Simulation summary

cubic Hg2ScDy (Fm-3m, no. 225) by r²SCAN, with independent particles → k_film(193 nm) 1.80, film refractive index at 193 nm 0.96, absorber thickness for OD = 3 at λ = 193 nm 63 nm
triclinic Ta3Mg2Bi3O14 (P1, no. 1) by r²SCAN with the gap of HSE06, with independent particles → k_film(193 nm) 1.47, film refractive index at 193 nm 2.70
TiTaPt4Zn2 (P4/mmm) by r²SCAN, with independent particles → k_film(193 nm) 2.14, film refractive index at 193 nm 1.65, absorber thickness for OD = 3 at λ = 193 nm 50 nm
rhombohedral AlIr2ReY4CaH24 (R3m, no. 160) by r²SCAN with the gap of HSE06, with independent particles → k_film(193 nm) 1.54, film refractive index at 193 nm 2.86
tetragonal TaHfCN (P4/mmm, no. 123) by r²SCAN, with independent particles → k_film(193 nm) 1.76, film refractive index at 193 nm 2.18
CuI (C2/m) by r²SCAN+rVV10 with the gap of HSE06, with independent particles → k_film(193 nm) 1.36, film refractive index at 193 nm 2.55
CuAu2O4 (I41/a) by r²SCAN+U with the gap of HSE06, with independent particles → k_film(193 nm) 1.68, film refractive index at 193 nm 2.05
tetragonal TaCu2AgSe4 (P-42m, no. 111) by r²SCAN+rVV10 with the gap of HSE06, with independent particles → k_film(193 nm) 1.05, film refractive index at 193 nm 2.25
orthorhombic SnZnN2 (Pna21, no. 33) by r²SCAN with the gap of HSE06, with independent particles → k_film(193 nm) 1.02, film refractive index at 193 nm 2.39
tetragonal Ni3DyCaP3O (P4/nmm, no. 129) by r²SCAN, with independent particles → k_film(193 nm) 1.22, film refractive index at 193 nm 2.09
tetragonal Ta2Gd2O5N2 (I4122, no. 98) by r²SCAN with the gap of HSE06, with independent particles → k_film(193 nm) 1.06, film refractive index at 193 nm 2.35
TaSbO4 (Pna21) by r²SCAN+rVV10 with the gap of HSE06, with independent particles → k_film(193 nm) 1.45, film refractive index at 193 nm 2.48